Calculated properties

With MACE-MPA-0 (machine-learned potential), we obtain for Al8N3As4Sb (space group P3m1) (remark: doubtful: it relaxed to a cell whose proportions differ from the given one's by over 8%) a bulk modulus B0 of 85 GPa.
With SevenNet-l3i5 (machine-learned potential), we obtain for PtAu15 (space group P-6m2) (remark: without LO-TO splitting) a top zone-centre optical mode of 128 cm-1.